DFT results

DFT-PBEsol predicts that LaCdPO [R-3m] (remark: without LO-TO splitting) has a highest Γ-point phonon frequency of 435 cm-1.